First-principles data

HSE06+D3 run on Ga2AlB3N6 [P-62m] finished: volume = 13.3 A^3/atom
rSCAN run on BiMoN₃ [#40] finished: direction-averaged hole mass m_h (harmonic mean) = 0.456 m0
DFT (r2SCAN) run on Mn₂Pd₃Ni [#12], -2.4% uniaxial strain along [010], other dimensions held finished: net magnetization = 1.62 Bohr magnetons per atom
DFT (PBEsol) run on TaMoFe₄ [#164], +2.4% biaxial strain in the (0001) plane (remark: doubtful) finished: lattice constant a = 4.768 Å, unit-cell edge length c = 7.566 Å, ρ = 11.15 g cm⁻³, ⟨d_NN⟩ = 2.461 Å, shortest Mo–neighbor distance in the first coordination shell = 2.680 Å, maximum first-shell Mo–neighbour separation r_max = 2.888 Å